Within r²SCAN, YRh2Sn in Fm-3m is found to have a magnitude of m$_s$(Rh) with SOC of 0.36 μ_B and a net μ$_{spin}$ (SOC) of 0.73 μB per formula unit. ScHfZn$_4$ in F$\bar{4}$3m, cubic was studied in r²SCAN, where its magnitude of m$_s$(Sc) with SOC equals 0.51 μ_B, its magnitude of m$_s$(Hf) with SOC equals 0.52 μ_B and its net μ$_{spin}$ (SOC) equals 1.76 μB per formula unit. MgMn$_2$Au$_4$Al in P4/mmm, tetragonal was studied in r²SCAN, where its magnitude of m$_s$(Mn) with SOC equals 4.17 μ_B. Ni$_2$PtCu in I$\bar{4}$m2, tetragonal was studied in r²SCAN, where its magnitude of m$_s$(Pt) with SOC equals 0.27 μ_B and its net μ$_{spin}$ (SOC) equals 1.79 μB per formula unit. CuSb(PO$_4$)$_2$ in P2$_1$/m, monoclinic was studied in r²SCAN, where its magnitude of m$_s$(Cu) with SOC equals 0.68 μ_B. CsCl-type YbPd was studied in r²SCAN, where its magnitude of m$_s$(Yb) with SOC equals 0.21 μ_B. IrO$_2$H$_5$Cl$_6$ in C2/c, monoclinic was studied in r²SCAN+rVV10, where its magnitude of m$_s$(Ir) with SOC equals 0.72 μ_B. Na2BaMnI6 (sodium barium manganese iodide) in R3 was studied in r²SCAN+U+rVV10, where its magnitude of m$_s$(Mn) with SOC equals 4.65 μ_B. Within r²SCAN+U, K$_2$SrPuO$_4$ in P2/m, monoclinic is found to have a magnitude of m$_s$(Pu) with SOC of 3.38 μ_B. Li$_2$Pb$_3$PaS$_6$ in C2/m, monoclinic was studied in r²SCAN, where its magnitude of m$_s$(Pa) with SOC equals 0.85 μ_B and its net μ$_{spin}$ (SOC) equals 0.93 μB per formula unit. Within r²SCAN, Ti2Sn in Pnma is found to have a magnitude of m$_s$(Ti) with SOC of 0.63 μ_B. Cs$_2$Bi$_2$PuS$_6$ in C2/m, monoclinic was studied in r²SCAN+rVV10, where its magnitude of m$_s$(Pu) with SOC equals 3.82 μ_B. Within r²SCAN+rVV10, YbSe$_4$Br$_6$ in P$\bar{1}$, triclinic is found to have a magnitude of m$_s$(Yb) with SOC of 0.55 μ_B and a net μ$_{spin}$ (SOC) of 0.10 μB per formula unit. Within r²SCAN, CeAuSi in P$\bar{6}$m2, hexagonal is found to have a magnitude of m$_s$(Ce) with SOC of 0.99 μ_B and a net μ$_{spin}$ (SOC) of 1.17 μB per formula unit. Within r²SCAN, KAmO$_3$ in Pm$\bar{3}$m, cubic is found to have a magnitude of m$_s$(Am) with SOC of 3.76 μ_B. Within r²SCAN, skutterudite LaCo$_4$Sb$_{12}$ is found to have a magnitude of m$_s$(La) with SOC of 0.19 μ_B, a magnitude of m$_s$(Co) with SOC of 0.72 μ_B and a net μ$_{spin}$ (SOC) of 2.94 μB per formula unit.